We ran DFT-PBEsol on K₂YO₆I (No. 225) and found that its static k value is 13.4.
Experimentally, unstrained ZnSe (F-43m) has a static permittivity of 9.2 (300 K). When wurtzite ZnSe (P63mc) (-1.5% biaxial strain in the (10-10) plane) is calculated with r2SCAN+D4, the static k value is 8.9.
We ran DFT-PBEsol on AlAsS₄ (No. 82) and found that its static k value is 8.8.
We ran DFT-PBEsol on MgCd3Te4 (Amm2) (remark: doubtful) and found that its static k value is 10.6.
We ran PBEsol+D3(BJ) on KSr₂O₆I (No. 148) and found that its static k value is 10.4.
We ran DFT-PBEsol on MgCd₂ZnSSe₃ (No. 6) (remark: doubtful) and found that its static k value is 9.9.
When BaB₂PbO₆ (No. 148) is calculated with DFT-PBEsol, the static k value is 13.5.
When SrCa3S4 (P4/mmm) (-0.75% uniaxial strain along [110]) is calculated with r2SCAN+D3(BJ), the static k value is 10.9.
When Cs₂YLuS₄ (No. 164) (on the lattice of Cs2LaLuS4) is calculated with DFT-r2SCAN, the static k value is 12.9.
When Pt2IBr3 (P1) (-2% biaxial strain in the (001) plane) is calculated with DFT-PBEsol (remark: doubtful), the static k value is 9.7.
We ran DFT-PBEsol on NaBaAgSnS₄ (No. 82) (at 1 GPa) and found that its static k value is 12.1.
When SrCa₂Te₃ (No. 164) is calculated with GAM, the static k value is 14.7.
When LiLuS₂ (No. 141) is calculated with DFT-r2SCAN, the static k value is 20.3.
We ran DFT-r2SCAN on CsRbOsO₂F₄ (No. 8) and found that its static k value is 8.0.
When NbGaF₆ (No. 148) is calculated with DFT-r2SCAN, the static k value is 14.1.
We ran DFT-PBEsol on Na₂BeGeSeS₃ (No. 1) and found that its static k value is 9.8.